Calculated properties

According to a mean-field microkinetic model on optB88-vdW//rev-vdW-DF2 (worse than guessing on published processes), thermal ALD of ScSi on Sc/Si-terminated ScSi(010) (axes c < a < b) from ScCp2Cl, then Si2H6 (doses: 10 Pa for 2 s then 100 Pa for 10 s, with 5 s purges) (remark: this model missed its lab check; the model has no silicide that is richer in Si; the model has no sink for the precursor's carbon, so any that stays limits growth; no growth of ScSi; that may be false, as this functional puts deposition too far uphill) has a net Sc growth per cycle (100 °C) of 0.00 atoms/nm².